{"formula": "Mg₄Ag₅Bi(110)", "sg": "P4/mmm", "case": "7.1 Å thin film", "xc": "HISS", "calculated band gap [eV]": 0.00}